Task: estimate the DD-PBE0 on HSE06 geometries result for Zr on Al's site next to Zr on Al's site in wurtzite AlN (P63mc) (charge -1, spin 1/2, about Cs symmetry, nucleus: Zr with 5 N at 2.11 to 2.62 Å, part of the defect and with the most spin) (remark: not checked against measurements).
Answer: CQ(⁹¹Zr) 30.6 MHz

Task: estimate the r²SCAN+rVV10 result for Mn4 cluster adsorbed on monolayer MoTe₂ (remark: this method missed its lab check; reactions weren't searched for, so a lower one may exist).
Answer: relative energy of the surface-bond-cleaving geometry versus the lowest-lying intact geometry -4.32 eV

Task: estimate the RPBE result for diffusion of the pair of substitutional Fe and a vacancy on Ti sites along the Σ13 (510)[001] symmetric tilt grain boundary in rock-salt TiN (remark: not checked against measurements).
Answer: diffusion barrier along [001] 2.53 eV, diffusion barrier along [15̄0] 3.38 eV, lowest-direction migration energy relative to bulk -0.25 eV and migration barrier in the easiest direction minus the bulk's, plus the segregation energy -1.18 eV

Q: What does ωB97X-D3(BJ) give for the reactant complex (RC) of Sb(N(CH₃)₂)3 + CH₃OH → Sb(N(CH₃)₂)2(CH₃O) + HN(CH₃)₂, a gas-phase protolysis (singlet spin state)?
A: The r(Sb–N) of the scissile bond is 2.05 angstrom, the MBO(Sb–N) for the bond broken during the reaction is 0.80, the r(H–O) of the scissile bond is 0.98 angstrom, the MBO(H–O) for the bond broken during the reaction is 0.91, the d(Sb–O) for the bond formed by the reaction is 4.38 angstrom and the bond order (Mayer) of the Sb–O bond formed on going from reactants to products is 0.00.

Task: estimate the rev-vdW-DF2 result for Rh(111) precovered with 10.2 Si/nm² and bearing adsorbed Rh(C₂H₄)₂(acac) (1.57 nm² cell, acac: acetylacetonate) (remark: this method missed its lab check on clean surfaces; the surface itself rearranges; a bond is so stretched that an adsorbate may be little more than its pieces; an adsorbed state may be short-lived).
Answer: chemisorption or physisorption energy (negative if bound) -3.68 eV

Q: What does r²SCAN+rVV10//rev-vdW-DF2 give for TaI₅ on Si-terminated TaSi₂(101̄2) with a preadsorbed CH₃ density of 6.5 × 10¹⁴ cm⁻² (slab area 1.53 × 10⁻¹⁴ cm² per cell) (remark: the same calculation in rev-vdW-DF2 missed its lab check on clean surfaces; the surface itself rearranges; an adsorbed state may be short-lived)?
A: The chemisorption or physisorption energy (negative if bound) is -1.12 eV.

Task: estimate the DFT (r2SCAN) result for (Si, Ti) co-doped monoclinic HfO₂ (P21/c) with 6.25% Si and 6.25% Ti on the cation sites (0 GPa, Hf₂₈Si₂Ti₂O₆₄ quasirandom supercell, single configuration) (remark: not checked against measurements; a more distorted form of the stress-free monoclinic phase is lower).
Answer: short lattice constant of the pseudocubic cell 5.069 angstrom, intermediate edge length of the pseudocubic cell 5.098 angstrom and largest of the three pseudocubic cell lengths 5.325 angstrom

Q: What does hybrid DFT (HSE06) give for interstitial O near the amorphous Al₂O₃/β-Ga₂O₃(2̄01) interface (0.7 Å into the β-Ga2O3 from interface 1, bonded to 3 Ga at charge +1, bonded to 3 Ga at charge -2) (remark: one site in one model; its depth differs with its charge; this method missed its lab check)?
A: The isotropic 17O hyperfine splitting constant of the atom bearing the most spin density, in the -1 charge state is -45.1 MHz.

Task: estimate the harmonic transition-state theory on optB88-vdW//rev-vdW-DF2 result for the reaction IrF6* → IrF5* + F* on Ir(211) precovered with 7.3 NH per nm² (1.09 nm² cell) (remark: the same calculation in rev-vdW-DF2 missed its lab check on clean surfaces' barriers; the layer rearranges into a higher form than its reference, and a lower one may exist; may be too fast, as any rise to the separated fragments isn't counted).
Answer: log10 of the reactive uptake coefficient at 300 °C, excluding site blocking by the layer 0.0

Task: estimate the optB88-vdW//rev-vdW-DF2 result for Hf(cyclo[C(CH2)CHCHCHCH])(CH3O)(MeCp)(CH3) adsorbed on Hf/N-terminated HfN(100) (remark: the same calculation in rev-vdW-DF2 missed its lab check; an adsorbate's ring lies on the surface, and has nearly left its metal).
Answer: formation energy (reference phases: Hf(s), CH₄(g), H₂O(g), H₂(g)) 7.68 eV

Q: What does rev-vdW-DF2 give for the band of the torsion of OH bonded to Hf (mixed with the motion of the slab's own bonds; one mode per cell) at the reacting site before the step O-H* + TiCl4 → O-TiCl3* + HCl on hydroxylated monoclinic HfO₂(1̄11) with terminal and bridging OH densities of 2.3 and 2.3 nm⁻² respectively (computational cell 1.3 nm² in area) (remark: such values missed their lab check in r2SCAN+rVV10; less sure, as it couples to atoms that were held)?
A: The harmonic vibrational frequency is 544 cm^-1.

Task: estimate the optB88-vdW on rev-vdW-DF2 geometries result for an ordered monolayer of the alkyne C10H18 (R-C≡CH → RCC* + ½ H2, R = octyl) on bare Ta(110) (5.21 molecules per nm², 2 per cell) (remark: not checked against measurements).
Answer: per-molecule reaction energy ΔEr (from the uncoated surface and gaseous reactant, ΔEr < 0 favorable) -4.45 eV

Q: What does DD-PBE0 on HSE06 geometries give for a Be dopant on a Ga site complexed with a Ti dopant on a Ga site in β-Ga₂O₃ (charge +1, spin 1/2, on the Ga site with 4 O at a mean 1.84 Å and the Ga site with 6 O at a mean 2.00 Å, about Cs symmetry, nucleus: Ti with 6 O at 1.87 to 2.10 Å, part of the defect, 3.51 Å from the atom with the most spin) (remark: transition-metal guests' couplings missed their lab check)?
A: The ⁴⁷Ti isotropic hyperfine coupling constant is 0.05 MHz and the dipolar hyperfine constant T for ⁴⁷Ti (A∥ = a_iso + 2T) is -0.10 MHz.

Task: estimate the ωB97M-V//ωB97X-D3(BJ) result for the abstraction AlH(CH₃)₂(g) + O(g) → AlH(CH₂)(CH₃)(g) + OH(g).
Answer: Eckart transmission coefficient for the highest-energy transition state at 100 °C 1, Eckart transmission coefficient for the highest-energy transition state at 200 °C 1, Eckart transmission coefficient for the highest-energy transition state at 300 °C 1 and Eckart transmission coefficient for the highest-energy transition state at 400 °C 1

Task: estimate the rev-vdW-DF2 with HSE06 band edges result for the Pt interstitial in zinc blende BP (each chemical potential set to the energy per atom of the pure element) (remark: a lower state may be missing; not checked against measurements).
Answer: midgap formation energy 6.61 eV and ground-state defect charge for EF − EV = Eg/2 0.00 e

Q: What does HSE06 at r²SCAN's lattice give for a N dopant on an O site complexed with a Zn dopant on an In site in c-In₂O₃ (charge +2, C1 symmetry, local vibrational mode: the only one, mainly a stretch of O-N) (remark: its lab check passed, but had no case like this)?
A: The harmonic frequency is 1502 cm^-1.

Q: What does DFT (r2SCAN) give for the Cu-N pair (Cu on Mo's site and interstitial N) in Mo (Im-3m) (108-site supercell, 1.92 Å apart, sharing 4 host neighbours, N beside 5 Mo)?
A: The shortest nitrogen-molybdenum distance is 1.98 angstrom.

Task: estimate the r²SCAN with half a core hole result for the O atom (of those within 4 Å) whose 1s level changes most at an O vacancy (charge 0) in amorphous In-Ga-Zn oxide (In:Ga:Zn = 4:1:1) (remark: such values missed their lab check; a learned potential made the glass; some sites may ionize in a larger cell; some sites aren't minima in HSE06; some sites include a lasting rearrangement of the glass).
Answer: 1σ scatter in the centre of gravity of the oxygen K-edge absorption among 25 sites 0.34 eV, O K-edge XAS centroid (528–548 eV, 1 eV broadening, calibrated to the measured ZnO peak), averaged over the 4 sites bonded to 2 In and 1 Ga 538.59 eV, O K-edge XAS centroid (528–548 eV, 1 eV broadening, calibrated to the measured ZnO peak), averaged over the 3 sites bonded to 2 In and 1 Zn 538.45 eV, mean O K-edge centroid energy for O bonded to 3 In (3 sites, 528–548 eV window, 1 eV broadening, calibrated against the experimental ZnO peak) 538.28 eV, O K-edge XAS centroid (528–548 eV, 1 eV broadening, calibrated to the measured ZnO peak), averaged over the 3 sites bonded to 3 In and 1 Zn 538.32 eV and mean O K-edge centroid energy for O bonded to 4 In (6 sites, 528–548 eV window, 1 eV broadening, calibrated against the experimental ZnO peak) 538.15 eV

Task: estimate the r²SCAN+rVV10 on rev-vdW-DF2 geometries result for an ordered monolayer of the sulfonic acid C8H18O3S (R-SO3H → RSO3* + H*, R = octyl, H* on a surface anion) on clean rutile GeO₂ (110) surface (remark: this kind of calculation missed its lab check; sensitive to the slab's thickness; at one density or more, not every molecule is bonded to the surface).
Answer: most stable coverage by energy per molecule (among 2.8, 3.74 and 4.2) 2.80 molecules/nm²

Q: What does hybrid DFT (HSE06) give for S-for-anion substituted Pca21 HfO₂, 1.56% of the anion sites (zero external stress, Hf₃₂O₆₃S periodic cell, one domain, index 1 for the long axis and 3 for the polar axis, pointing along P relative to fluorite) (remark: not checked against measurements)?
A: The C44 is 96 GPa, the C55 is 91 GPa and the C66 is 132 GPa.

Q: What does hybrid DFT (HSE06) give for an O vacancy with 2 N in place of 2 O beside it near the interface of orthorhombic Hf0.5Zr0.5O2(100) on amorphous SiO2 (located 0.3 Å inside the orthorhombic Hf₀.₅Zr₀.₅O₂ layer from interface 1) (remark: one site in one model; the defect moves or rebonds away from this site; this method missed its lab check)?
A: The isotropic 14N hyperfine splitting constant of the atom bearing the most spin density, in the +5 charge state is 68.9 MHz.

Task: estimate the r²SCAN+rVV10 result for a bilayer of boron phosphide on WSSe (S-W-Se from the bottom) with its upper layer shifted 1/6 of the cell's long diagonal from AbA Ab stacking (sites lettered from the bottom, anions in capitals, strained to a common lattice, AbA Bc is at 1/3) (remark: not checked against measurements).
Answer: E_rel vs. AbA Bc stacking 29.80 meV per unit cell, interlayer separation measured between the facing planes of atoms 3.675 angstrom and out-of-plane potential difference (top minus bottom, in vacuum) 780.2 mV

Task: estimate the B3LYP-D4/C-PCM with no outer waters result for aqueous [MoO(C5H7O2)(OH)2(H2O)] (distorted octahedral, doublet, ligand bound by 2 carbonyl O; ligand, in any protonation state: acetylacetonate).
Answer: distance from the most positive H to its bonded O atom 0.970 angstrom, zero-point vibrational energy (ZPVE) 435.1 kJ mol⁻¹ and CN(Mo) 6

Q: What does r²SCAN+rVV10 give for the etch step (*Si)2(*SiF)SiF + NF3(g) → (*Si)(*SiF)SiF2 + *Si(NF2) (NF3 breaking the Si-Si back bond) on F-terminated Si(100)-(2×1) (one F per dimer atom) (simulation box with 1.18 nm² in-plane area) (remark: other bonds change too)?
A: The ZPE correction to Ea (adsorbed state → TS) is -0.05 eV, the zero-point vibrational energy (ZPVE) contribution to the transition state energy relative to isolated reactants is -0.03 eV and the vibrational zero-point correction to the product energy with respect to the infinitely separated reactants is 0.02 eV.